Task: estimate the r2SCAN+rVV10 result for a surface Ta atom (bonded to 10 Ta, and to F of the adsorbate; 0.1 Å above the adsorbate-free surface's top heavy atom; one of 5 alike) beside reacted SF6 (split into FS (on Ta) and 5 × F (on Ta)) on adsorbate-free Ta(110) (θ = 0.81 nm⁻²) (remark: other products may be lower).
Answer: shortest bond length Ta-Ta 2.77 Å, longest bond length Ta-Ta 3.36 Å and bond length Ta-F (to the adsorbate) 2.26 Å